First-principles data

Y2Zn6Mg in P-3m1, #164 was studied in PET-MAD-S 1.6 (machine-learned potential), where its elastic constant C44 equals 34.11 GPa, its Poisson's ratio (Hill average) equals 0.351, its longitudinal speed of sound in a polycrystal equals 4.023 km/s, its transverse speed of sound in a polycrystal equals 1.927 km/s and its elastic Debye temperature equals 243.2 K.
L12 Pd3Sn in Pm-3m, #221 (+0.75% isotropic strain within the (111) plane) was studied in r²SCAN+SOC, where its computed band gap equals 0.00 eV.